Computed values

hydroxylated monoclinic HfO₂(-111) surface with terminal and bridging OH densities of 2.3 and 2.3 nm⁻², respectively, reaction (O)2Hf(C5H5)(NMe2)* + H2O → (O)2Hf(C5H5)(OH)* + HNMe2 (co-reactant's ligand exchange; following O-H* + HfCp(NMe2)3 → O-Hf(C5H5)(NMe2)2* + HNMe2 and then O-H* + O-Hf(C5H5)(NMe2)2* → (O)2Hf(C5H5)(NMe2)* + HNMe2; the grafted Hf is bonded to three O of the surface), slab model with a 1.31 nm² lateral cell by r2SCAN+rVV10 -> TS distance between the Hf and O atoms that become bonded 2.16 Å, TS distance between the H and O atoms that become bonded 0.97 Å, TS distance between the H and N atoms that become bonded 3.10 Å, R(O-H) in the transition-state geometry, shorter of the two bonds broken 0.97 Å, R(O-H) in the transition-state geometry, longer of the two bonds broken 2.56 Å, R(Hf-N) in the transition-state geometry, shorter of the two bonds broken 2.22 Å
Mn substituting for Al at the Σ3 (112)[1-10] symmetric tilt grain boundary in CsCl-type RuAl, substituting for Al 1.4 Å from the boundary plane, one solute atom per 0.87 nm² by r2SCAN (remark: not checked against measurements; the host has moments that may be an artifact) -> bulk-to-segregation-site energy difference for the solute, substitutional in bulk RuAl as reference (negative = exothermic segregation) 0.01 eV